rhombohedral Pt$_{2}$RhRu [#160] was studied in r²SCAN, where its ruthenium electric field gradient (V$_{zz}$) equals 2.00 ×10²¹ V/m², its (V$_{xx}$ − V$_{yy}$)/V$_{zz}$ at the Ru site equals 0.00, its absolute value of the nuclear quadrupole coupling constant of ruthenium equals 22.2 MHz, its highest-frequency Ru NQR line equals 6.67 MHz, its rhodium electric field gradient (V$_{zz}$) equals 3.06 ×10²¹ V/m² and its (V$_{xx}$ − V$_{yy}$)/V$_{zz}$ at the Rh site equals 0.00.
tetragonal Ga$_{2}$IrRhSr [#129] was studied in r²SCAN (remark: metallic, and in good metals electrons carry most of the heat), where its B/G equals 3.05, its longitudinal sound velocity equals 4.28 km/s, its speed of sound (transverse waves) equals 2.04 km/s, its average elastic wave velocity v$_{m}$ equals 2.30 km/s, its Θ$_{D}$ equals 256 K and its minimum lattice thermal conductivity κ$_{min}$ equals 0.65 W/mK.
Within r2SCAN+rVV10, orthorhombic ZrCa$_{2}$Se$_{4}$ [#55] is found to have a B/G of 2.03, a longitudinal sound velocity of 4.49 km/s, a speed of sound (transverse waves) of 2.45 km/s, an average elastic wave velocity v$_{m}$ of 2.73 km/s, a Θ$_{D}$ of 275 K and a minimum lattice thermal conductivity κ$_{min}$ of 0.60 W/mK.
Within r²SCAN, orthorhombic Ni$_{2}$CaAsN [#63] is found to have a net magnetization of 0.00 μ_B/atom.